Calculated properties

Calculations on HfBaAs2O8 [C2/m, No. 12] with SevenNet-0 (machine-learned potential) (remark: without LO-TO splitting) yield a highest-frequency Γ mode without LO–TO splitting of 909 1/cm.
With r2SCAN meta-GGA, we obtain for TiFe [Cmmm] (remark: doubtful; without LO-TO splitting) a highest-frequency Γ mode without LO–TO splitting of 292 1/cm.
Calculations on MoPt2 [Immm] with optB88-vdW (remark: without LO-TO splitting) yield a highest-frequency Γ mode without LO–TO splitting of 177 1/cm.
Calculations on PtIrNiV [Pmmm, No. 47] with r2SCAN meta-GGA (remark: without LO-TO splitting) yield a highest-frequency Γ mode without LO–TO splitting of 244 1/cm.
Calculations on TiMoReS6 [Cm] (at 3 GPa) with r2SCAN+D3(BJ) (remark: without LO-TO splitting) yield a highest-frequency Γ mode without LO–TO splitting of 438 1/cm.
Calculations on L12 trititanium aluminide [Pm-3m, No. 221] with PET-OMAD-S (machine-learned potential) (remark: without LO-TO splitting) yield a highest-frequency Γ mode without LO–TO splitting of 300 1/cm.
Calculations on SnSi3 [P3m1] with GGA-PBEsol (remark: without LO-TO splitting) yield a highest-frequency Γ mode without LO–TO splitting of 456 1/cm.
With r2SCAN+D3(BJ), we obtain for PtTi2S4Se2 [P3m1, No. 156] (remark: without LO-TO splitting) a highest-frequency Γ mode without LO–TO splitting of 373 1/cm.